{"formula": "Al(C4H5NO4)(H2O)3⁺ (aq)", "case": "octahedral, singlet, ligand bound by 1 amine N and 2 carboxyl O; ligand, in any protonation state: iminodiacetate", "xc": "B3LYP-D4/C-PCM with no outer waters", "harmonic frequency of the highest-energy normal mode [cm⁻¹]": 3806}
{"formula": "monoanion [B(C4H4O6)(OH)2]⁻ in water solution", "case": "tetrahedral, singlet, ligand bound by 1 alcohol O and 1 carboxyl O, protonated at alcohol O and carboxyl O; ligand, in any protonation state: L-tartrate", "xc": "B3LYP-D4/C-PCM with no outer waters", "harmonic frequency of the highest-energy normal mode [cm⁻¹]": 3820}